DFT results

| Formula | Space group | Case | Method | Result |
|---|---|---|---|---|
| stranskiite (CuZn2(AsO4)2) | - | (011) facet, Zn termination above O | r2SCAN meta-GGA | computed gap at face 1.63 eV |
| Fe0.75Ni0.25TiO3 | R-3 | random solid solution | r2SCAN+U | volume 10.5 Å³/atom |